First-principles data

- SrCuCrSe3 (Cmcm): DFT-r2SCAN abs(CQ) for Cu 5.74 MHz, maximum copper nuclear quadrupole resonance (NQR) frequency 2.87 MHz, chromium electric field gradient (Vzz) 0.88 ×10²¹ V/m², electric field gradient asymmetry η at the chromium nucleus 0.69, abs(CQ) for Cr 3.18 MHz, maximum chromium nuclear quadrupole resonance (NQR) frequency 1.71 MHz
- tetragonal Ti2Cu2Au (P4/mbm): DFT-r2SCAN abs(CQ) for Cu 11.8 MHz, maximum copper nuclear quadrupole resonance (NQR) frequency 6.11 MHz
- BaCaAu2 (P63/mmc): DFT-r2SCAN abs(CQ) for Ca 4.21 MHz, maximum calcium nuclear quadrupole resonance (NQR) frequency 0.901 MHz
- orthorhombic K2MoOS3 (Pnma): r2SCAN+rVV10 abs(CQ) for O 0.053 MHz, maximum oxygen nuclear quadrupole resonance (NQR) frequency 0.016 MHz
- tetragonal VFe6Co (P4/mmm): DFT-r2SCAN abs(CQ) for Co 4.31 MHz, maximum cobalt nuclear quadrupole resonance (NQR) frequency 0.924 MHz
- orthorhombic Co4GeB (Pnma): DFT-r2SCAN abs(CQ) for B 0.287 MHz, maximum boron nuclear quadrupole resonance (NQR) frequency 0.148 MHz
- orthorhombic CaMn2AsN (Cmcm): DFT-r2SCAN abs(CQ) for Mn 63.1 MHz, maximum manganese nuclear quadrupole resonance (NQR) frequency 18.2 MHz, arsenic electric field gradient (Vzz) 2.32 ×10²¹ V/m², electric field gradient asymmetry η at the arsenic nucleus 0.44, abs(CQ) for As 17.4 MHz, maximum arsenic nuclear quadrupole resonance (NQR) frequency 9.00 MHz
- tetragonal LaNiSi (I41md): DFT-r2SCAN abs(CQ) for Ni 24.5 MHz, maximum nickel nuclear quadrupole resonance (NQR) frequency 12.4 MHz, silicon electric field gradient (Vzz) 1.53 ×10²¹ V/m², electric field gradient asymmetry η at the silicon nucleus 0.29
- τ-MnAl (P4/mmm): DFT-r2SCAN abs(CQ) for Al 2.81 MHz, maximum aluminum nuclear quadrupole resonance (NQR) frequency 0.843 MHz
- tetragonal SrCaRh2N2 (P-4m2): DFT-r2SCAN abs(CQ) for N 2.32 MHz, maximum nitrogen nuclear quadrupole resonance (NQR) frequency 1.80 MHz
- tetragonal BaPdIn2Sn (I4mm): DFT-r2SCAN abs(CQ) for In 199 MHz, maximum indium nuclear quadrupole resonance (NQR) frequency 33.2 MHz, tin electric field gradient (Vzz) -1.29 ×10²¹ V/m², electric field gradient asymmetry η at the tin nucleus 0.00
- tetragonal CrRuIr6 (P4/mmm): DFT-r2SCAN abs(CQ) for Ru 19.1 MHz, maximum ruthenium nuclear quadrupole resonance (NQR) frequency 5.73 MHz
- SrMgGe2O6 (C2/c): DFT-r2SCAN abs(CQ) for Mg 3.18 MHz, maximum magnesium nuclear quadrupole resonance (NQR) frequency 0.936 MHz, germanium electric field gradient (Vzz) -12.0 ×10²¹ V/m², electric field gradient asymmetry η at the germanium nucleus 0.65, abs(CQ) for Ge 56.6 MHz, maximum germanium nuclear quadrupole resonance (NQR) frequency 9.11 MHz
- simmonsite (Na2LiAlF6): DFT-r2SCAN abs(CQ) for Li 0.016 MHz, maximum lithium nuclear quadrupole resonance (NQR) frequency 0.009 MHz, aluminum electric field gradient (Vzz) -0.081 ×10²¹ V/m², electric field gradient asymmetry η at the aluminum nucleus 0.40, abs(CQ) for Al 0.287 MHz, maximum aluminum nuclear quadrupole resonance (NQR) frequency 0.084 MHz
- rhombohedral Mn2CrVSe6 (R3): DFT-r2SCAN abs(CQ) for V 1.03 MHz, maximum vanadium nuclear quadrupole resonance (NQR) frequency 0.221 MHz
- tetragonal Ta2Ru3Zn (P4/mmm): DFT-r2SCAN abs(CQ) for Zn 5.40 MHz, maximum zinc nuclear quadrupole resonance (NQR) frequency 1.62 MHz
- hexagonal Rb3CoO3 (P63/m): r2SCAN+U abs(CQ) for Co 112 MHz, maximum cobalt nuclear quadrupole resonance (NQR) frequency 24.1 MHz, oxygen electric field gradient (Vzz) -3.22 ×10²¹ V/m², electric field gradient asymmetry η at the oxygen nucleus 0.41, abs(CQ) for O 1.99 MHz, maximum oxygen nuclear quadrupole resonance (NQR) frequency 0.580 MHz
- monoclinic ZrTaC (C2/m): DFT-r2SCAN abs(CQ) for Ta 587 MHz, maximum tantalum nuclear quadrupole resonance (NQR) frequency 121 MHz, carbon electric field gradient (Vzz) 0.09 ×10²¹ V/m², electric field gradient asymmetry η at the carbon nucleus 0.97
- CsKThF6 (P-31c): DFT-r2SCAN abs(CQ) for K 2.19 MHz, maximum potassium nuclear quadrupole resonance (NQR) frequency 1.10 MHz, thorium electric field gradient (Vzz) 29.1 ×10²¹ V/m², electric field gradient asymmetry η at the thorium nucleus 0.00, abs(CQ) for Th 2190 MHz, maximum thorium nuclear quadrupole resonance (NQR) frequency 657 MHz
- tetragonal SrPdPtGa2 (P4/nmm): DFT-r2SCAN abs(CQ) for Pd 140 MHz, maximum palladium nuclear quadrupole resonance (NQR) frequency 42.1 MHz
- tetragonal Ti2AlSb3 (P-4m2): DFT-r2SCAN abs(CQ) for Al 9.26 MHz, maximum aluminum nuclear quadrupole resonance (NQR) frequency 2.78 MHz
- tetragonal Cr2MoO6 (P42/mnm): r2SCAN+U abs(CQ) for Mo 1.52 MHz, maximum molybdenum nuclear quadrupole resonance (NQR) frequency 0.411 MHz
- rhombohedral C12H30IKN6O6 (R-3): r2SCAN+rVV10 abs(CQ) for O 9.74 MHz, maximum oxygen nuclear quadrupole resonance (NQR) frequency 2.66 MHz, nitrogen electric field gradient (Vzz) -8.14 ×10²¹ V/m², electric field gradient asymmetry η at the nitrogen nucleus 0.22, abs(CQ) for N 4.02 MHz, maximum nitrogen nuclear quadrupole resonance (NQR) frequency 3.24 MHz
- trigonal GaSnSbO6 (P-31c): DFT-r2SCAN abs(CQ) for O 7.09 MHz, maximum oxygen nuclear quadrupole resonance (NQR) frequency 2.00 MHz
- monoclinic C2H7NO2S (P21/c): r2SCAN+rVV10 abs(CQ) for S 5.01 MHz, maximum sulfur nuclear quadrupole resonance (NQR) frequency 2.75 MHz
- rhombohedral dibarium nitride (Ba2N) (R-3m): r2SCAN+rVV10 abs(CQ) for N 0.194 MHz, maximum nitrogen nuclear quadrupole resonance (NQR) frequency 0.146 MHz
- SrLaAg2 (Amm2): DFT-r2SCAN abs(CQ) for La 19.1 MHz, maximum lanthanum nuclear quadrupole resonance (NQR) frequency 4.04 MHz
- orthorhombic LiScSiO4 (Pnma): DFT-r2SCAN abs(CQ) for Sc 18.7 MHz, maximum scandium nuclear quadrupole resonance (NQR) frequency 3.91 MHz, silicon electric field gradient (Vzz) -2.56 ×10²¹ V/m², electric field gradient asymmetry η at the silicon nucleus 0.86
- Ta2Cu (I4/mcm): DFT-r2SCAN abs(CQ) for Cu 21.9 MHz, maximum copper nuclear quadrupole resonance (NQR) frequency 11.0 MHz
- monoclinic C2H6ClCuN7 (P21/c): r2SCAN+rVV10 abs(CQ) for Cl 65.4 MHz, maximum chlorine nuclear quadrupole resonance (NQR) frequency 32.8 MHz
- triclinic C21H13ClO (P-1): r2SCAN+rVV10 abs(CQ) for Cl 67.4 MHz, maximum chlorine nuclear quadrupole resonance (NQR) frequency 33.8 MHz
- orthorhombic CaLa2H8 (Immm): DFT-r2SCAN abs(CQ) for La 26.8 MHz, maximum lanthanum nuclear quadrupole resonance (NQR) frequency 5.64 MHz